the aqueous cleavage of the Ga-O bond of Ga(OH)2(H2O)-OSn(OH)3 (a cluster model of an oxide of In, Ga, Zn or Sn, such as IGZO or ITO) by F⁻ (3 additional explicit water molecules, 1 M etchant, pathway in which the metal first binds the incoming group) was studied in PBE0-D3(BJ)/SMD//B3LYP-D4 (remark: this method missed its lab check; the change with temperature is unreliable; the metal has fewer neighbors than in many solids, so may react far more easily than its film; the metal may hold too few waters; ωB97M-V's barriers on metals are below measured ones; forms with a further bridge, which can be much lower, were left out), where its log10 of the Eyring rate per bond in s⁻¹ (80 °C, 1 mol/L of etchant) equals 9.6. Within PBEsol on rescaled r2SCAN geometries, a substrate-free layer, 1.24 nm thick, parallel to the (111) plane of cubic copper (Fm$\bar{3}$m) (6-atomic-layer-thick film) is found to have a density of states at the Fermi level of 0.311 states/(eV atom). Within r2SCAN meta-GGA, an O atom (bonded to 2 In and 1 Ga at 1.85 to 2.20 Å) in indium gallium oxide (amorphous, 3 In per 1 Ga) (quenched structure 3, no defects) (remark: such values missed their lab check; a learned potential made the glass) is found to have a quadrupole coupling C_Q of ¹⁷O of 4.83 MHz and a field-gradient asymmetry η of 0.58. The reaction Si-O + HF → Si-F + H-O of one molecule with one Si-O bond in amorphous SiO2 of low density (mean over 3 typical bonds) was studied in r2SCAN on r2SCAN+rVV10 geometries (remark: the same calculation in r2SCAN+rVV10 missed its lab check on reaction energies; the glass is a bond-switching model; at some sites the attacked bond doesn't fully break), where its reaction energy (from the free gas and the empty glass, negative if favourable) equals 0.46 eV. Within unimolecular rate theory on r2SCAN-D4//PBE0-D3(BJ), gaseous SiClF3 (N$_{2}$ bath gas at 100 Pa, reactant at 10 Pa) (remark: the same calculation in ωB97M-V missed its lab check on main-group rates) is found to have a log10 of an upper bound on the total one-step unimolecular decomposition rate in s⁻¹ (100 °C) of -50.2, a log10 of an upper bound on the total one-step unimolecular decomposition rate in s⁻¹ (200 °C) of -36.3, a log10 of an upper bound on the total one-step unimolecular decomposition rate in s⁻¹ (300 °C) of -27.3 and a log10 of an upper bound on the total one-step unimolecular decomposition rate in s⁻¹ (400 °C) of -21.1. The reaction [C2H5O]* + Ru(EtCp)2 → EtCp* + [C2H5O]Ru(EtCp) (Ru(EtCp)2 = bis(ethylcyclopentadienyl)ruthenium) at a full inhibitor layer of ethanol (bound by EtOH → C2H5O* + ½ H2; 5.7 per nm²), less one molecule per cell, on Ru(0001) (clean surface) (in-plane cell area 1.57 nm²) was studied in rev-vdW-DF2//r2SCAN+rVV10 (remark: not checked against measurements; the separated products may be too high), where its reaction energy (from the separated reactants to the separated products) equals 1.72 eV. The reaction Si-O + H2O → Si-OH + H-O of one molecule with one Si-O bond in glassy La$_{2}$Si$_{2}$O$_{7}$ (reaction at Si in 4-fold O coordination, cleaving a representative 1.6 Å bond to O that is linked to 1 Si and 2 La at 124° and 134° to the cleaved bond) was studied in transition-state theory on r2SCAN+rVV10 (remark: not checked against measurements; a learned potential made the glass; other bonds change too; the highest of 3 saddles; includes the molecule's move from another atom, where it may react more easily; rough, as the saddle's unstable mode wasn't resolved; a higher saddle may lie on the way; no tunnelling or back reaction), where its log10 of the prefactor in s⁻¹ (including the zero-point term, 25 °C) equals 11.9, its log10 of the prefactor in s⁻¹ (including the zero-point term, 400 °C) equals 12.6 and its log10 of the prefactor in s⁻¹ (including the zero-point term, 900 °C) equals 12.8. Within CCSD(T)//PBE0-D3(BJ), the gas-phase reaction GeH3(SMe) → GeH2 + MeSH (remark: not checked against measurements) is found to have a reaction enthalpy at 298 K of 186.3 kJ/mol. the aqueous reaction HCl + Zr(OH)3(OZrF(OH)2) → ZrFCl(OH)2 + Zr(OH)4 (undissociated molecules at 1 mol/L in pure water, no explicit solvent) was studied in ωB97M-V/SMD//B3LYP-D4 (remark: checked against only a few measurements), where its Gibbs energy of reaction at 25 °C equals -28.5 kJ/mol and its electronic energy of reaction equals -13.4 kJ/mol. An O atom (bonded to 1 In, 2 Ga and 1 Zn; 3.15 Å from the defect) at interstitial H (charge -1; as a hydroxyl; nearest metals Zn at 2.3 Å, Ga at 2.5 Å, Zn at 2.8 Å, Ga at 2.9 Å and Ga at 3.2 Å) in amorphous InGaZnO4 was studied in r2SCAN meta-GGA (remark: not checked against measurements; a learned potential made the glass; it may ionize in a larger cell; metals trap two of the electrons, and in HSE06 such forms are almost never as stable as charge +1; includes a lasting rearrangement of the glass; without the cell's charged background, about 0.2 eV higher per unit of positive charge; with the core hole its sign may differ), where its initial-state O 1s binding-energy shift (relative to its element's mean in the defect-free film) equals 0.09 eV and its initial-state O 1s binding-energy shift (relative to the same atom without the defect) equals -0.14 eV. Within PBE0-D3(BJ) on r2SCAN+rVV10 geometries, the reaction Si-N + H2 → Si-H + H-N of one molecule with one Si-N bond in silicon-rich a-SiN:H ([H] = 13 at.%, cell composition Si$_{52}$N$_{56}$H$_{16}$) (for cleavage of one 1.85 Å bond selected for a low transition-state energy, where the attacked Si has 4 N neighbors and the departing N has 3 Si neighbors, with angles of 110° and 131° to the bond at that N) (remark: barely checked against measurements; the glass is a bond-switching model; probably about 0.2 eV too low, to judge by coupled cluster on molecules) is found to have a transition-state energy (relative to the free gas and the empty glass) of 1.07 eV and an activation barrier (from the molecule's lowest state beside the bond) of 1.23 eV. Within r2SCAN-D4//PBE0-D3(BJ), the gas-phase reaction AuMe3(OH2) → AuMe3 + H2O (remark: this method missed its lab check) is found to have a bond dissociation enthalpy at 298 K of 66.2 kJ/mol. the gas-phase abstraction Si2H6 + Br → SiH3SiH2 + HBr was studied in CCSD(T)//ωB97X-D3(BJ), where its reaction enthalpy at 298 K equals 6.4 kJ/mol. Within r2SCAN meta-GGA, wurtzite AlN with 16.7% Ga and 16.7% Lu on the cation sublattice (fully relaxed Al$_{32}$Ga$_{8}$Lu$_{8}$N$_{48}$ supercell, one special quasi-random structure) (remark: the same calculation in r2SCAN+rVV10 missed its lab check) is found to have an optical permittivity perpendicular to c of 4.81 and an optical permittivity along c of 4.96. BCl3 adsorbed on H-covered Si$_{0.5}$Ge$_{0.5}$(100)-(2×1) in which both atoms of every dimer carry one H each (in-plane cell area 1.22 nm²) was studied in r2SCAN+rVV10 (remark: one random arrangement of the alloy), where its change in the cell's dipole moment on adsorption (positive if its positive end points outward) equals 0.01 e Å, its zero-point correction to the adsorption energy equals 0.01 eV and its harmonic entropy of adsorption (250 °C, 1 bar) equals -138 J/(mol K). Within ωB97M-V//ωB97X-D3(BJ), gaseous Cu(OAc)2 (name: bis(acetato)copper) (remark: spin-contaminated) is found to have a O 2p share of the orbital emptied by vertical ionization of 61 %, a Cu 3d share of the orbital emptied by vertical ionization of 35 % and a root-mean-square radius of the orbital emptied by vertical ionization of 1.6 Å. Within CCSD(T)//PBE0-D3(BJ), the gas-phase reaction MgCl(NiPr2) → MgCl + NiPr2 (remark: not checked against measurements) is found to have a bond dissociation enthalpy at 298 K of 306.1 kJ/mol. the ZnCl(AsH$_{3}$)⁺ + Cl + 2e⁻ channel in electron ionization of gaseous ZnCl$_{2}$(AsH$_{3}$) was studied in B2GP-PLYP-D3(BJ)//ωB97X-D3(BJ) (remark: not checked against measurements), where its thermochemical threshold energy at 0 K equals 10.67 eV. the gas-phase formation of Pt(SiH$_{3}$)(CH$_{3}$)(CO)$_{2}$ and CH$_{4}$ from Pt(CH$_{3}$)$_{2}$(CO)$_{2}$ and SiH$_{4}$ by silylation was studied in ωB97X-D3(BJ), where its transition-state entropy at 298 K and 1 bar (relative to the separated reactants, singlet path, step 2 of 2) equals -138.4 J/(mol K) and its zero-point contribution to the transition-state enthalpy (relative to the separated reactants, singlet path, step 2 of 2) equals 3.7 kJ/mol. Within HSE06 hybrid DFT, a Ni-for-In substitution in c-diindium trioxide (charge 0, spin 1/2, on the In site with 6 O at a mean 2.18 Å, about Ci symmetry, nucleus: Ni with 6 O at 1.96 to 2.18 Å, part of the defect and with the most spin) is found to have a net spin on the atom (in its Voronoi cell) of 1.015 electrons, a net s spin on the atom (in its PAW sphere) of 0.008 electrons, a net p spin on the atom (in its PAW sphere) of 0.003 electrons and a net d spin on the atom (in its PAW sphere) of 0.995 electrons. octafluorocyclobutane adsorbed on β-Si3N4(0001) with 6.0 OH and 6.0 NH per nm² (coverage 0.67 per nm², intact) was studied in rev-vdW-DF2//r2SCAN+rVV10 (remark: not checked against measurements; the surface is metastable, as it has a lower form), where its adsorption energy (negative if bound) equals -0.35 eV. Within r2SCAN ΔSCF on r2SCAN+rVV10 geometries, a surface Hf atom (bonded to 6 O, and to O of the adsorbate; 1.6 Å below the adsorbate-free surface's top heavy atom) beside the adsorbed product of the step O-Hf(MeCp)2(OMe)* + H2O → O-Hf(MeCp)2(OH)* + MeOH (earlier: Hf(MeCp)2Me(OMe) binds at O-H and loses Me as CH4) on hydroxylated ($\bar{1}$11) face of monoclinic-phase HfO$_{2}$ bearing 2.3 terminal and 2.3 bridging OH groups per square nanometer (θ = 0.76 nm⁻²) (remark: its lab check passed, but had no case like this; the product may have lower forms; less sure for a transition metal in a compound) is found to have a core-level Hf 4f7/2 binding-energy shift (relative to the substrate's own line) of 0.15 eV, an initial-state part of the Hf 4f7/2 shift (relative to the substrate's own line) of 0.06 eV and a final-state (screening) part of the Hf 4f7/2 shift (relative to the substrate's own line) of 0.09 eV. Be on Al's site in α-Al2O3 (R-3c) (charge -1, atom: Al with 6 O at 1.87 to 1.95 Å, 3.1 Å from the defect) was studied in r2SCAN ΔSCF (remark: such values missed their lab check, which had only other elements), where its core-level Al 2p binding-energy shift (relative to the perfect crystal) equals -0.96 eV, its initial-state part of the Al 2p shift (relative to the perfect crystal) equals -0.99 eV and its final-state (screening) part of the Al 2p shift (relative to the perfect crystal) equals 0.03 eV. Within optB88-vdW on rev-vdW-DF2 geometries, an ordered monolayer of the amine C12H27N (R-NH2 → RNH2*, R = dodecyl) on clean (101) facet of anatase-phase TiO$_{2}$ (molecules packed at 3.45 per nm², 2 to a cell) (remark: this kind of calculation missed its lab check; such changes were mostly too negative) is found to have a change in work function on coating (the step in the vacuum level, with no band bending) of -2.27 eV. A native Si interstitial in orthorhombic titanium monosilicide (Pnma) was studied in r2SCAN + dilute-defect thermodynamics (remark: not checked against measurements), where its effective formation energy at low temperature (stoichiometric crystal) equals 4.41 eV. Within ωB97M-V/C-PCM//B3LYP-D4, the aqueous cleavage of the Si-N bond of Si(OSi(OH)3)(OH)2-NHSiH3 (a cluster model of nitride with silica on it) by acid hydrolysis with H3O⁺ (3 extra explicit H2O, [etchant] = 1 M, associative pathway) (remark: this method missed its lab check; the change with temperature is unreliable; ωB97M-V's Si-N barriers are far below those from measured etch rates) is found to have a log10 of the Eyring rate per bond in s⁻¹ (80 °C, 1 mol/L of etchant) of 5.7 and a log10 of the Eyring rate per bond in s⁻¹ (160 °C, 1 mol/L of etchant) of 4.7. The reaction Ta(NMe2)5 → Ta(NMe2)4* + NMe2* (Ta(NMe2)5 = pentakis(dimethylamido)tantalum) at a full inhibitor layer of (dimethylamino)trimethylsilane (bound by SiMe3(NMe2) → SiC5H14N* + ½ H2; 2.0 per nm²) on bare W(110) (1.48 nm² cell, gas at 10 Pa) was studied in transition-state theory on r2SCAN+rVV10 (remark: not checked against measurements; a product has no bond to the surface, and might desorb; the inhibitors move aside, over an unknown barrier; with estimated vibrations), where its log10 of the net rate per site in s⁻¹, ignoring competing reactions (150 °C) equals -31.3, its log10 of the net rate per site in s⁻¹, ignoring competing reactions (250 °C) equals -26.5 and its log10 of the net rate per site in s⁻¹, ignoring competing reactions (350 °C) equals -23.4. Si-N bond breaking by OH⁻(aq) in SiCN modeled as a Si(OH)$_{3}$-NHSi(CH$_{3}$)$_{3}$ cluster (3 extra explicit H2O, [etchant] = 1 M, associative pathway) was studied in ωB97M-V/C-PCM//B3LYP-D4 (remark: this method missed its lab check; ωB97M-V's Si-N barriers are far below those from measured etch rates), where its Gibbs energy barrier at 25 °C (largest rise from the reactants or any minimum reached first) equals 55.7 kJ/mol and its log10 of the Eyring rate per bond in s⁻¹ (25 °C, 1 mol/L of etchant) equals 3.0. NO on Co/Si-terminated CoSi(100) with 15.4 preadsorbed Si atoms per nm² (slab cell with a surface area of 1.17 nm²) was studied in rev-vdW-DF2 (remark: the surface itself rearranges), where its net Bader charge on the adsorbate equals -2.32 e, its work function change on adsorption equals 0.13 eV and its highest harmonic wavenumber of the adsorbate equals 829 cm-1. Within r2SCAN+rVV10, a wurtzite GaN(0001) thin film sandwiched between CoAl(110) electrodes under short-circuit conditions (t = 8 cation planes, CoAl (CsCl type) strained to film, abrupt, single-domain, planes numbered along +P) (remark: not checked against measurements) is found to have an out-of-plane polar cation-anion offset in cation plane 7 of 0.65 Å and an out-of-plane polar cation-anion offset in cation plane 8 of 0.70 Å. Within PBEsol on HSE06 geometries, a P-for-Si substitution next to an interstitial H atom in orthorhombic disilicon dinitride oxide (Cmc2$_{1}$) (charge +1, spin 1/2, about C1 symmetry, nucleus: Si with 1 O at 1.61 Å and 3 N at 1.71 to 1.78 Å, 2.88 Å from the atom with the most spin) (remark: this charge is never the stable one; the isotropic part lacks core polarization) is found to have an isotropic ²⁹Si hyperfine coupling a of -1.24 MHz and an axial ²⁹Si hyperfine coupling b (A∥ = a + 2b) of -0.53 MHz. Ruddlesden-Popper Ca2ZrO4 (stress-free, space group Pbca, the ideal Ruddlesden-Popper cell's axes a ≤ b, single domain at 0 K and fixed strain) was studied in r2SCAN+rVV10 with its own Born charges and ε∞, where its static permittivity along a equals 22.0, its static permittivity along b equals 22.0 and its static permittivity along c equals 14.5.